Formula; Space group; Case; Functional; Surface energy σ [J/m²]
BaAgIn6; P4/mmm; (102) surface; r2SCAN; 0.60